Calculated properties

Compound & Space group & System & Functional & Remark & Q at fixed vacancy concentration [eV] \\
\hline
trigonal Ni2Al3 & #164 & vacancy-mediated Cd diffusion, starting from Cd on Ni's site and a vacancy of Ni, whose lowest pair has Cd moved to Al's site & PBEsol on r2SCAN geometries & the same calculation in r2SCAN missed its lab check; an upper bound & 2.23 \\
orthorhombic TiSi2 & #63 & vacancy-mediated Mo diffusion, on Ti's site, paired with a vacancy of Ti, axes a < c < b & optB86b-vdW on r2SCAN geometries & the same calculation in r2SCAN missed its lab check & 4.94 \\
hexagonal MoP & #187 & vacancy-mediated Cd diffusion, on Mo's site, paired with a vacancy of Mo & DFT (r2SCAN) & this method missed its lab check; a structure wasn't relaxed in its final electronic state; a saddle isn't fully relaxed & 3.57 \\
cubic RhAl & #221 & vacancy-mediated Ge diffusion, on Al's site, paired with a vacancy of Al & PBEsol on r2SCAN geometries & the same calculation in r2SCAN missed its lab check; an upper bound & 1.86 \\
orthorhombic ZrSi2 & #63 & vacancy-mediated Ni diffusion, on Si's site, paired with a vacancy of Si, axes c < a < b & DFT (r2SCAN) & this method missed its lab check & 1.41 \\
tetragonal MoSi2 & #139 & vacancy-mediated Ir diffusion, on Mo's site, paired with a vacancy of Mo & DFT (r2SCAN) & this method missed its lab check; may not be converged with the cell's size; an upper bound & 5.91 \\
OsAl & Pm-3m & La migration by the vacancy mechanism, starting from La on Os's site and a vacancy of Os, whose lowest pair has La moved to Al's site & DFT (r2SCAN) & this method missed its lab check; an upper bound & 2.46 \\
TaSi2 & P6222 & Y migration by the vacancy mechanism, on Ta's site, paired with a vacancy of Ta & optB86b-vdW on r2SCAN geometries & the same calculation in r2SCAN missed its lab check; an upper bound & 5.36 \\
tetragonal TiTaN2 & #141 & V_N-mediated Si_N diffusion, an ordered alloy & RPBE on r2SCAN geometries & the same calculation in r2SCAN missed its lab check & 1.98 \\
RuTi & Pm-3m & Ni migration by the vacancy mechanism, on Ru's site, paired with a vacancy of Ru & RPBE on r2SCAN geometries & the same calculation in r2SCAN missed its lab check; an upper bound & 3.65 \\
IrAl & Pm-3m & Sc migration by the vacancy mechanism, on Al's site, paired with a vacancy of Al & PBEsol on r2SCAN geometries & the same calculation in r2SCAN missed its lab check & 3.09 \\
cubic NiAl & #221 & vacancy-mediated Sc diffusion, on Al's site, paired with a vacancy of Al & RPBE on r2SCAN geometries & the same calculation in r2SCAN missed its lab check; an upper bound & 1.55 \\
hexagonal VN & #187 & vacancy-mediated Os diffusion, on N's site, paired with a vacancy of N & DFT (r2SCAN) & this method missed its lab check & 1.97 \\
orthorhombic TiSi & #62 & vacancy-mediated Mo diffusion, on Ti's site, paired with a vacancy of Ti, axes b < c < a & DFT (r2SCAN) & this method missed its lab check & 3.62 \\
hexagonal HfB2 & #191 & vacancy-mediated vanadium diffusion, on Hf's site, paired with a vacancy of Hf & RPBE on r2SCAN geometries & the same calculation in r2SCAN missed its lab check; may not be converged with the cell's size & 5.47 \\
Ta2AlC & P63/mmc & Zr migration by the vacancy mechanism, starting from Zr on Al's site and a vacancy of Al, whose lowest pair has Zr moved to Ta's site & PBEsol on r2SCAN geometries & the same calculation in r2SCAN missed its lab check & 1.04 \\
Ni2Si & Pnma & Mg migration by the vacancy mechanism, on Ni's site, paired with a vacancy of Ni, axes b < a < c & PBEsol on r2SCAN geometries & the same calculation in r2SCAN missed its lab check & 1.26 \\
RhSi & Pnma & Sb migration by the vacancy mechanism, on Si's site, paired with a vacancy of Si, axes b < a < c & PBEsol on r2SCAN geometries & the same calculation in r2SCAN missed its lab check & 1.09 \\
TiB2 & P6/mmm & Pt migration by the vacancy mechanism, on Ti's site, paired with a vacancy of Ti & RPBE on r2SCAN geometries & the same calculation in r2SCAN missed its lab check; may not be converged with the cell's size & 4.39 \\
cubic NiSi2 & #225 & vacancy-mediated Pd diffusion, on Si's site, paired with a vacancy of Si & optB86b-vdW on r2SCAN geometries & the same calculation in r2SCAN missed its lab check; a lower, disordered structure isn't counted; may not be converged with the cell's size & 1.81 \\
cubic HfN & #225 & vacancy-mediated Ge diffusion, on N's site, paired with a vacancy of N & optB86b-vdW on r2SCAN geometries & the same calculation in r2SCAN missed its lab check & 3.41 \\
cubic ZrC & #225 & vacancy-mediated K diffusion, on Zr's site, paired with a vacancy of Zr & PBEsol on r2SCAN geometries & the same calculation in r2SCAN missed its lab check; a lower path may be missing & 0.52 \\
hexagonal ZrB2 & #191 & vacancy-mediated Y diffusion, on Zr's site, paired with a vacancy of Zr & DFT (r2SCAN) & this method missed its lab check; may not be converged with the cell's size & 6.13 \\
hexagonal NbN & #187 & vacancy-mediated Pd diffusion, on Nb's site, paired with a vacancy of Nb & PBEsol on r2SCAN geometries & the same calculation in r2SCAN missed its lab check & 2.17 \\